Calculations on tetragonal Mg2 Y3 in #123 (6 GPa) with HSE yield a theoretical electronic band gap of 0.0 eV.
Calculations on Ge3Si3N8 in R3 (-1.5% biaxial strain in the (0001) plane) with GGA-PBEsol yield a strain energy of 7.730 meV atom⁻¹ and an average in-plane stress (tensile positive) of -7.942 GPa.